First-principles data

| Crystal | Symmetry | Functional | Computed largest eigenvalue gap in the neighborhood of the Fermi level [eV] | Computed electronic gap between occupied and empty levels [eV] |
|---|---|---|---|---|
| Ga2Al3As5 | Cm | DD-RSH-CAM | 2.007 | 2.007 |